Simulation summary

Calculations on Cs3MnI6 (P21/c) with r²SCAN+U+rVV10 yield a ΔE_f of -1.3 eV atom⁻¹.